DFT results

1. GaN(0001) with three F for every four top Ga atoms, top Ga atom (originally bonded to 3 N and 3 F) carrying 1 H (the surface has 1 F fewer), 1.40 nm² slab cell: r²SCAN+rVV10 (remark: the polar slab has an unscreened field) net Bader charge on the Ga atom 1.49 e, outward displacement of the Ga atom 0.05 angstrom, shortest bond distance from the Ga atom to the surface 1.97 angstrom, number of remaining Ga–surface bonds 3